DFT results

otherwise clean Ge(001)-2×1, reaction BH* → B* + H* (decomposition of an adsorbed fragment; the group's H moves to a surface Ge atom that is two bonds from its site) bridging the two atoms of one dimer (Ge and Ge), 2.56 nm² cell / HSE06-D3(BJ)//r2SCAN+rVV10 (remark: not checked against measurements) / reaction energy 0.31 eV
CH2N* → HCN* + H* on the Si-terminated TaSi2(10-12) surface / rev-vdW-DF2 (remark: not checked against measurements; the surface itself rearranges) / reaction energy (each species adsorbed separately) 0.28 eV
acac* + CH3OH* → Hacac* + CH3O* on Ru(10-11), Hacac: acetylacetone (enol), acac: acetylacetonate / r2SCAN+rVV10//rev-vdW-DF2 (remark: not checked against measurements) / reaction energy (each species adsorbed separately) -0.05 eV
a-Hf2Si2O5N2, reaction Si-N + H2O → Si-OH + H-N of one molecule with one Si-N bond, lowest identified by screening such bonds / PBE0-D3(BJ) on r2SCAN+rVV10 geometries (remark: the same calculation in r2SCAN+rVV10 missed its lab check on reaction energies; a learned potential made the glass; the search is unsure in glasses with a metal) / reaction energy (from the free gas and the empty glass, negative if favourable) -2.32 eV
I atom transfer from adsorbed SiBr2I2 to the Si-terminated C54-TiSi2(111) surface, leaving SiBr2I* / rev-vdW-DF2 (remark: not checked against measurements) / reaction energy (each species adsorbed separately) -1.24 eV
clean (0001) facet of Co, reaction Ru(EtCp)2 → C14H17Ru* + H* (by C-H scission; Ru(EtCp)2 = bis(ethylcyclopentadienyl)ruthenium) at a full inhibitor layer of butanethiol (bound by BuSH → C4H9S* + ½ H2; 6.1 per nm²), less one molecule per cell,, lateral cell area: 1.47 nm² / optB88-vdW//r2SCAN+rVV10 (remark: not checked against measurements) / reaction energy (from the separated reactants to the adsorbed products) 0.57 eV
otherwise hydrogen-terminated Si(001) 2x1 surface, reaction GeH3* + H* → GeH2* + H2(g) (elimination from an adsorbed fragment; the group's H leaves with the other site's H, and its Ge atom bonds to that site) at the two atoms of one dimer (Si-GeH3 and Si-H), 2.36 nm² slab cell / HSE06-D3(BJ)//r2SCAN+rVV10 (remark: not checked against measurements) / reaction energy (to the separated products) 1.35 eV / reaction energy (to the adsorbed products, before desorption) 1.26 eV / desorption energy of the gaseous product 0.09 eV
Ir(CO)* → Ir* + CO* on the Ir(111) surface / optB88-vdW//rev-vdW-DF2 (remark: this method puts whole depositions too far uphill) / reaction energy (each species adsorbed separately) 0.12 eV
decomposition of adsorbed SiH2CH3 to adsorbed CH3 and adsorbed SiH2 on the Mo(110) surface / optB88-vdW//rev-vdW-DF2 (remark: not checked against measurements) / reaction energy (each species adsorbed separately) 0.00 eV
amorphous hydrogenated silicon carbonitride (a-SiCN:H) containing 21 at.% hydrogen (Si46N32C26H28 model), reaction Si-C + H2O → Si-OH + H-C of one molecule with one Si-C bond, at one 1.92 Å bond picked as typical, with the attacked Si bonded to 1 H, 1 N and 2 C, and the leaving C to 4 Si at angles of 97°, 111° and 119° to the bond / r2SCAN on r2SCAN+rVV10 geometries (remark: the same calculation in r2SCAN+rVV10 missed its lab check on reaction energies; the glass is a bond-switching model; this glass's gap and easiest reactions may be those of defects) / reaction energy (from the free gas and the empty glass, negative if favourable) -0.43 eV
reaction Al(C2H5)(acac)* → Al(acac)* + C2H5* on Al/Ni-terminated NiAl(110), acac: acetylacetonate / optB88-vdW//rev-vdW-DF2 (remark: this method puts whole depositions too far uphill) / reaction energy (each species adsorbed separately) 0.64 eV
decomposition of surface-bound RhO(CH2CHCHCH2) to surface-bound Rh(CH2CHCHCH2) and oxygen adatom on Rh(211) / rev-vdW-DF2 (remark: this method puts whole depositions too far uphill) / reaction energy (each species adsorbed separately) -0.20 eV
amorphous Al2O3 with 7.2 OH/nm², reaction [C5H7O2]* + Mo(C6H6)2 → [C5H7O2]Mo(C6H6)* + C6H6 at a full inhibitor layer of acetylacetone (enol) (bound by Hacac + OH* → C5H7O2* + H2O; 3.6 per nm²), less one molecule per cell,, lateral cell area: 1.11 nm² / HSE06-D3(BJ)//r2SCAN+rVV10 (remark: not checked against measurements; a structure isn't fully relaxed; one patch of a glass that a learned potential made; the slab has a lower form) / reaction energy (from the separated reactants to the adsorbed products) 0.58 eV / reaction energy (from the separated reactants to the separated products) 0.89 eV
beta-Si3N4 (0001) with 6.0 OH and 6.0 NH groups per nm², reaction O-H* + MoO2Cl2 → O-MoO2Cl* + HCl at a full inhibitor layer of bis(dimethylamino)dimethylsilane (bound by SiMe2(NMe2)2 + H* → SiC4H12N* + C2H7N; 2.0 per nm²), lateral cell area: 1.50 nm² / optB88-vdW//r2SCAN+rVV10 (remark: not checked against measurements; the slab has a lower form) / reaction energy (from the separated reactants to the adsorbed products) 0.30 eV / reaction energy (from the separated reactants to the separated products) 0.61 eV
a-TiO2, reaction Ti-O + H2 → Ti-H + H-O of one molecule with one Ti-O bond, for one representative 1.92 Å Ti–O bond, attacked Ti coordinated by 6 O, leaving O by 3 Ti, at 97° and 155° to the breaking bond / r2SCAN+rVV10 (remark: this method missed its lab check on reaction energies; a learned potential made the glass; the search is unsure in glasses with a metal; reducing the cations instead may be far more favourable; the attacked bond doesn't fully break) / reaction energy (from the free gas and the empty glass, negative if favourable) 1.28 eV
Me-amd ligand loss from AlH(Me-amd)* to give AlH* and Me-amd* on the (111) surface of copper, Me-amd: N,N'-dimethylacetamidinate / rev-vdW-DF2 (remark: this method puts whole depositions too far uphill) / reaction energy (each species adsorbed separately) 1.15 eV